At the hybrid DFT (HSE06) level, Cu on Si's site in 3C-SiC [F-43m] (3C polytype, charge 0, spin 3/2, about Td symmetry, nucleus: C with 4 Si at 1.88 to 1.89 Å, 4.76 Å from the atom with the most spin, mean of 12 alike) shows an A_iso(¹³C) of 3.96 MHz, a dipolar part of the ¹³C hyperfine interaction, (A∥ − A_iso)/2 of 1.33 MHz, a site spin magnetisation (Voronoi-cell integration) of 0.034 electrons, a l = 0 projected spin population in the atom's PAW sphere of 0.002 electrons and an atomic p spin population ρp (PAW sphere) of 0.020 electrons.
At the r2SCAN+rVV10 level, the reaction O-Sn(tBu)(NMe2)2* + NH3 → O-Sn(tBu)(NH2)(NMe2)* + HNMe2 (co-reactant's ligand exchange; following O-H* + Sn(tBu)(NMe2)3 → O-Sn(tBu)(NMe2)2* + HNMe2; the grafted Sn is bonded to one O of the surface) on α-cristobalite SiO2(101) with 4.9 single silanols per nm² (1.63 nm² cell) shows a vacuum-aligned highest occupied eigenvalue of the initial slab of -5.40 eV, an energy of the slab's lowest unoccupied state relative to the vacuum level before reaction of -1.45 eV and a change in the supercell dipole moment along the outward surface normal from the pre-reaction surface to the TS of 0.26 e Å.
According to optB86b-vdW on r2SCAN geometries, niobium diffusion via vacancies in ScAl [Pm-3m] (substitutional on the Al site, paired with V_Al) (remark: not checked against measurements; the whole cell distorts, so it may depend on the cell's size; an upper bound; activation energies built on it missed their lab check) has a migration barrier in all three dimensions of 2.64 eV and a peak energy of the highest impurity–vacancy exchange step, measured from the most strongly bound impurity–vacancy pair of 2.12 eV.
According to HSE06 on r2SCAN+rVV10 geometries, (Ca, Nb)-codoped t-ZrO2 (P42/nmc) with dopants on 6.25% and 12.5% of cation sites, respectively (relaxed lattice parameters and positions (zero stress), one Zr26Nb4Ca2O64 SQS, no configurational averaging) (remark: not checked against measurements) has a calculated band gap Eg (counting any defect levels) of 4.64 eV.
According to rev-vdW-DF2, H(ads) on Rh(211) predosed with H to 11.2 atoms per nm² (slab cell with a surface area of 1.07 nm²) (remark: this method missed its lab check on clean surfaces) has a ΔE_form, H2(g) reference of -0.45 eV and a change in adsorption energy relative to the clean surface (positive = weaker binding) of 0.11 eV.
At the DFT (r2SCAN) level, interfacial Bi at coincident Cu(111)/Ti(0001) (one solute atom per 0.66 nm², with Ti strained -0.6% and -0.6% to fit a 4:3 surface-cell match at 30° rotation) (remark: not checked against measurements; an idealized interface, with no sites tried inside the Ti; the conductor would break within itself first) shows a solute segregation energy to the free Cu fracture surface relative to a substitutional site in bulk Cu (negative if bound) of -2.78 eV.
At the ωB97M-V//r2SCAN+rVV10 level, W(CO)6 adsorbed on Ge(100)-(2×1), with one H on each dimer atom (coverage 0.78 per nm², intact) (remark: not checked against measurements) shows an adsorption energy, negative when adsorption is favourable of -0.54 eV.
According to LAK on r2SCAN geometries, an O atom (bonded to 3 In; 2.88 Å from the defect) at interstitial H (charge +1; as a hydroxyl; nearest metals In at 2.5 Å, Zn at 2.5 Å, In at 2.6 Å, In at 2.8 Å and In at 3.0 Å) in a-InGaZnO (In:Ga:Zn = 4:1:1) (remark: such values missed their lab check; a learned potential made the glass) has a C_Q(¹⁷O) of 5.11 MHz.
According to HISS + one-dimensional multiphonon theory with HSE06 coupling, beryllium at the zirconium position (BeZr) in m-ZrO2 (total magnetic moment 1 μB for q = -1 and 0 μB for q = -2) (remark: it has rearranged away from the named sites; one charge is never the lowest (negative U); the host also self-traps holes; from an extrapolated curve; near or past the s-wave limit, so it only shows fast capture; such values missed their lab check badly, and real capture can be far faster) has a hole-capture cross section of the -2 charge state at 300 K, direct multiphonon process of 6.5e-13 cm².
According to ωB97X-D3(BJ), the gas-phase ligand exchange CoCl2 + AlH(CH3)2 → CoHCl + Al(CH3)2Cl has a r_Co–H (new bond in product 1) of 1.57 Å, a BO_Mayer(Co–H) of the new bond in product 1 of 0.96, a Hirshfeld stockholder charge on the first product's cobalt atom of 0.47 e, an Al–Cl internuclear separation for the new bond in the second-listed product of 2.11 Å, a Mayer bond order between the newly bonded Al and Cl atoms in the second product of 1.14 and a net charge on Al in the second product from Hirshfeld population analysis of 0.58 e.
At the DD-PBE0 on HSE06 geometries level, technetium at the germanium position (TcGe) in rutile GeO2 (charge 0, spin 3/2, about D2h symmetry, nucleus: Ge with 6 O at 1.86 to 1.92 Å, 2.92 Å from the atom with the most spin, mean of 2 alike) shows a nuclear quadrupole coupling constant CQ of ⁷³Ge of -21.1 MHz and a site spin magnetisation (Voronoi-cell integration) of 0.010 electrons.
According to DFT (r2SCAN), a Ga atom (neighbours O at 1.82, 1.82, 1.84 and 1.93 Å; nearest metal Ga at 3.27 Å; 2.44 Å from the defect) at interstitial H (charge +1; as a hydroxyl; nearest metals Ga at 2.4 Å, Ga at 2.7 Å, Ga at 2.7 Å, Ga at 3.4 Å and In at 3.5 Å) in a-InGaZnO (In:Ga:Zn = 2:3:1) (remark: such values missed their lab check; a learned potential made the glass) has a C_Q (e²qQ/h) of ⁷¹Ga of 16.3 MHz and an electric field gradient asymmetry parameter of 0.43.
At the LAK ΔSCF on r2SCAN geometries level, a metal with a share of the trapped electrons at an O vacancy (charge 0) in low-density amorphous InGaZnO4 (5.53 g/cm³) (remark: not checked against measurements; a learned potential made the glass; some sites may ionize in a larger cell; some sites include a lasting rearrangement of the glass) shows an In 3d BE shift vs. the defect-free film's In mean (highest of 26 sites occupied by In) of 0.59 eV, a dispersion (1 s.d.) of indium 3d core-level shifts among the 26 such sites occupied by indium of 0.33 eV and an In 3d XPS binding-energy shift from the element's average in the defect-free film (mean over the 3 sites 5-fold coordinated by O) of -0.28 eV.
At the r2SCAN+rVV10 on rev-vdW-DF2 geometries level, an ordered monolayer of the alcohol C8H18O (R-OH → RO* + H*, R = octyl, H* on a surface anion) on bare (1-102) surface of α-Al2O3 (4.11 × 10¹⁴ molecules/cm², 1 per cell) (remark: this kind of calculation missed its lab check; such changes were mostly too negative) shows a ΔΦ (vacuum level shift, no band bending) of -0.46 eV.
At the rev-vdW-DF2 level, the TS geometry for migration of atomic boron into the RuAl(110) surface terminated by both Al and Ru (1.3 B/nm², most stable subsurface site at depth ≤ 2.15 Å ↔ most stable site at depth 2.15–4.3 Å) shows a maximum displacement of the host atoms of 0.92 Å and a strain energy in the host matrix of 2.28 eV.
At the PBEsol ΔSCF on r2SCAN+rVV10 geometries level, an F atom (in F4S, which has no bond to the surface; bonded to S; accepting an H bond from O; one of 2 alike) of reacted SF6 (split into F4S (with no bond to the surface) and 2 × F (on Si)) on Si0.5Ge0.5(100) with all dimers as OH–Si–Ge–H, alternating in orientation along the row (adsorbed at a surface density of 0.82 × 10¹⁴ per cm²) (remark: its lab check passed, but had no case like this; one random arrangement of the alloy; other products may be lower; less sure, as electrons probably drifted into a level that the hole pulls down) shows a F 1s binding energy (referenced to the vacuum level of the adsorbate-free surface, calibrated to one measured line) of 689.97 eV.
At the CCSD(T)//ωB97X-D3(BJ) level, the gas-phase ion-pair formation e⁻ + SnCl3(OMe) → SnCl2(OMe)⁺ + Cl⁻ + e⁻ (remark: not checked against measurements) shows a thermochemical onset at 0 K of 8.38 eV.
According to r2SCAN with HSE06 band edges, zirconium at the zinc position (ZrZn) in sphalerite (ZnS) (remark: such peaks were too low in GaN) has an emission maximum assuming radiative hole capture by a center of charge +1 of 1.38 eV.
At the r2SCAN+rVV10 level, the reaction O-SiH3* + H2O → O-SiH2(OH)* + H2 (co-reactant's ligand exchange; following O-H* + SiH3(NiPr2) → O-SiH3* + HNiPr2; the grafted Si is bonded to two O of the surface) on hydroxylated m-HfO2(-111) slab carrying 2.3 terminal OH and 2.3 bridging OH groups per square nanometre (A_cell = 1.31 nm²) shows an equilibrium length of the product's newly created Si-O bond of 1.79 Å.
According to harmonic transition-state theory on r2SCAN+rVV10//rev-vdW-DF2, the reaction Ti(CH3)2Cp2* → Ti(cyclo[CCHCHCHCH])(CH3)2(Cp)* + H* on Si/Ti-terminated Ti5Si3(0001) (remark: the same calculation in rev-vdW-DF2 missed its lab check on barriers; run without spin, with rev-vdW-DF2's change with spin added; the program warned about an electronic state; an adsorbate's ring lies on the surface, and has nearly left its metal; the barrier may be too low, as DFT didn't follow the whole path) has a log10 of the reverse rate coefficient in s⁻¹ per surface site at 300 °C, for unit coverages of the reacting species of -5.3.
At the hybrid DFT (HSE06) level, F on O's site next to Zr on Sc's site in cubic Sc2O3 [Ia-3] (in its lowest form at each charge) (remark: not checked against measurements) shows a trap level Et − Ev (0/1−) of 5.50 eV, a pressure coefficient of the energy separation from the VBM up to the (0/-1) level of 17 meV/GPa and a pressure coefficient of the (0/-1) transition level relative to the conduction band, as depth below the CBM of -8 meV/GPa.
According to r2SCAN on HSE06 geometries, technetium at the aluminum position (TcAl) in AlN (charge +2, spin 1, about C3v symmetry, nucleus: Al with 4 N at 1.87 to 1.96 Å, 3.19 Å from the atom with the most spin, mean of 3 alike) (remark: the isotropic part lacks core polarization) has a ²⁷Al isotropic hyperfine coupling constant of 6.97 MHz and a ²⁷Al dipolar hyperfine coupling b (A∥ = a_iso + 2b) of 1.34 MHz.
At the ωB97X-D3(BJ) level, gaseous Sn(OH)Cl shows a molecular dipole moment of 1.85 D.
At the DFT (r2SCAN) level, the oxygen-hafnium pair (O_{i}–Hf_{La}) in hexagonal La2O3 [P-3m1] (charge state +1, at the O site with 6 La neighbors at 2.73 Å) shows a Bader charge of one O atom 3.8 Å from the defect center of -1.36 e, a Bader charge of one O atom 3.9 Å from the defect center of -1.44 e and a Bader charge of one La atom 4.5 Å from the defect center of 2.09 e.